First-principles data

Calculations on VOCl<sub>3</sub> + CH<sub>3</sub>OH → VO(CH<sub>3</sub>O)Cl<sub>2</sub> + HCl (gas-phase protonolysis) with ωB97M-V//ωB97X-D3(BJ) yield a ratio of the Eckart tunneling-corrected to the uncorrected rate constant for the highest TS at 100 °C of 1.5, a ratio of the Eckart tunneling-corrected to the uncorrected rate constant for the highest TS at 200 °C of 1.3, a ratio of the Eckart tunneling-corrected to the uncorrected rate constant for the highest TS at 300 °C of 1.2 and a ratio of the Eckart tunneling-corrected to the uncorrected rate constant for the highest TS at 400 °C of 1.1.
With ωB97M-V//ωB97X-D3(BJ) (ωB97X-V for some structures), we obtain for the gas-phase abstraction step Ni(TMEDA)Cl<sub>2</sub> + OH → Ni(CH<sub>3</sub>N(CH<sub>2</sub>)CH<sub>2</sub>CH<sub>2</sub>N(CH<sub>3</sub>)CH<sub>3</sub>)Cl<sub>2</sub> + H<sub>2</sub>O (tmeda: tetramethylethylenediamine) (remark: spin-contaminated) a ratio of the Eckart tunneling-corrected to the uncorrected rate constant for the highest TS at 100 °C of 3.3, a ratio of the Eckart tunneling-corrected to the uncorrected rate constant for the highest TS at 200 °C of 2, a ratio of the Eckart tunneling-corrected to the uncorrected rate constant for the highest TS at 300 °C of 1.6 and a ratio of the Eckart tunneling-corrected to the uncorrected rate constant for the highest TS at 400 °C of 1.4.
Calculations on the gas-phase protolysis B(CH3)3 + HI → BI(CH3)2 + CH4 with ωB97M-V//ωB97X-D3(BJ) yield a ratio of the Eckart tunneling-corrected to the uncorrected rate constant for the highest TS at 100 °C of 1.7, a ratio of the Eckart tunneling-corrected to the uncorrected rate constant for the highest TS at 200 °C of 1.4, a ratio of the Eckart tunneling-corrected to the uncorrected rate constant for the highest TS at 300 °C of 1.3 and a ratio of the Eckart tunneling-corrected to the uncorrected rate constant for the highest TS at 400 °C of 1.2.
Calculations on gas-phase CH<sub>3</sub>CH<sub>2</sub>I activation by Pt(CH<sub>2</sub>CHCH<sub>2</sub>)<sub>2</sub> through oxidative addition to yield Pt(CH<sub>2</sub>CHCH<sub>2</sub>)<sub>2</sub>(C<sub>2</sub>H<sub>5</sub>)I with ωB97M-V//ωB97X-D3(BJ) yield a ratio of the Eckart tunneling-corrected to the uncorrected rate constant for the highest TS at 100 °C of 1, a ratio of the Eckart tunneling-corrected to the uncorrected rate constant for the highest TS at 200 °C of 1, a ratio of the Eckart tunneling-corrected to the uncorrected rate constant for the highest TS at 300 °C of 1 and a ratio of the Eckart tunneling-corrected to the uncorrected rate constant for the highest TS at 400 °C of 1.
Calculations on the gas-phase ligand exchange CoCl2 + SiH(CH3)3 → CoHCl + SiCl(CH3)3 with ωB97M-V//ωB97X-D3(BJ) yield a ratio of the Eckart tunneling-corrected to the uncorrected rate constant for the highest TS at 100 °C of 1, a ratio of the Eckart tunneling-corrected to the uncorrected rate constant for the highest TS at 200 °C of 1, a ratio of the Eckart tunneling-corrected to the uncorrected rate constant for the highest TS at 300 °C of 1 and a ratio of the Eckart tunneling-corrected to the uncorrected rate constant for the highest TS at 400 °C of 1.
With ωB97M-V//ωB97X-D3(BJ), we obtain for the gas-phase ligand exchange MoO2I2 + TiCl4 → MoO2ClI + TiCl3I a ratio of the Eckart tunneling-corrected to the uncorrected rate constant for the highest TS at 100 °C of 1, a ratio of the Eckart tunneling-corrected to the uncorrected rate constant for the highest TS at 200 °C of 1, a ratio of the Eckart tunneling-corrected to the uncorrected rate constant for the highest TS at 300 °C of 1 and a ratio of the Eckart tunneling-corrected to the uncorrected rate constant for the highest TS at 400 °C of 1.
Calculations on Sn(CH<sub>3</sub>)<sub>4</sub> + HCOOH → Sn(HCOO)(CH<sub>3</sub>)<sub>3</sub> + CH<sub>4</sub> (gas-phase protonolysis) with ωB97M-V//ωB97X-D3(BJ) yield a ratio of the Eckart tunneling-corrected to the uncorrected rate constant for the highest TS at 100 °C of 2.8, a ratio of the Eckart tunneling-corrected to the uncorrected rate constant for the highest TS at 200 °C of 1.8, a ratio of the Eckart tunneling-corrected to the uncorrected rate constant for the highest TS at 300 °C of 1.5 and a ratio of the Eckart tunneling-corrected to the uncorrected rate constant for the highest TS at 400 °C of 1.3.
With ωB97M-V//ωB97X-D3(BJ), we obtain for the protolytic ligand substitution of IrCl₃(g) with (CH₃)₃CNH₂(g) that produces Ir((CH₃)₃CNH)Cl₂(g) and releases HCl(g) an Eckart transmission coefficient κ at 100 °C (highest TS, triplet pathway) of 1, an Eckart transmission coefficient κ at 200 °C (highest TS, triplet pathway) of 1, an Eckart transmission coefficient κ at 300 °C (highest TS, triplet pathway) of 1 and an Eckart transmission coefficient κ at 400 °C (highest TS, triplet pathway) of 1.
With ωB97M-V//ωB97X-D3(BJ), we obtain for the homogeneous gas reaction in which WBr₅ and SiH₂I₂ swap ligands to yield WBr₄I and SiH₂BrI a ratio of the Eckart tunneling-corrected to the uncorrected rate constant for the highest TS at 100 °C of 1, a ratio of the Eckart tunneling-corrected to the uncorrected rate constant for the highest TS at 200 °C of 1, a ratio of the Eckart tunneling-corrected to the uncorrected rate constant for the highest TS at 300 °C of 1 and a ratio of the Eckart tunneling-corrected to the uncorrected rate constant for the highest TS at 400 °C of 1.
With ωB97M-V//ωB97X-D3(BJ), we obtain for Pt(CH<sub>3</sub>O)(CH<sub>3</sub>)(CO)<sub>2</sub> + CH<sub>3</sub>OH → Pt(CH<sub>3</sub>O)<sub>2</sub>(CO)<sub>2</sub> + CH<sub>4</sub> (gas-phase protonolysis) a ratio of the Eckart tunneling-corrected to the uncorrected rate constant for the highest TS at 100 °C of 8.2, a ratio of the Eckart tunneling-corrected to the uncorrected rate constant for the highest TS at 200 °C of 3, a ratio of the Eckart tunneling-corrected to the uncorrected rate constant for the highest TS at 300 °C of 2 and a ratio of the Eckart tunneling-corrected to the uncorrected rate constant for the highest TS at 400 °C of 1.6.
Calculations on CoCl<sub>2</sub> + SiH<sub>2</sub>Cl<sub>2</sub> → Co(SiHCl<sub>2</sub>)Cl + HCl (silylation, gas phase) with ωB97M-V//ωB97X-D3(BJ) yield a ratio of the Eckart tunneling-corrected to the uncorrected rate constant for the highest TS at 100 °C of 1, a ratio of the Eckart tunneling-corrected to the uncorrected rate constant for the highest TS at 200 °C of 1, a ratio of the Eckart tunneling-corrected to the uncorrected rate constant for the highest TS at 300 °C of 1 and a ratio of the Eckart tunneling-corrected to the uncorrected rate constant for the highest TS at 400 °C of 1.
With ωB97M-V//ωB97X-D3(BJ), we obtain for the gas-phase oxidative addition Ir(hfac)(CO) + N2H4 → Ir(hfac)(NH2)2(CO) (hfac: hexafluoroacetylacetonate) (remark: spin-contaminated) a ratio of the Eckart tunneling-corrected to the uncorrected rate constant for the highest TS at 100 °C of 1, a ratio of the Eckart tunneling-corrected to the uncorrected rate constant for the highest TS at 200 °C of 1, a ratio of the Eckart tunneling-corrected to the uncorrected rate constant for the highest TS at 300 °C of 1 and a ratio of the Eckart tunneling-corrected to the uncorrected rate constant for the highest TS at 400 °C of 1.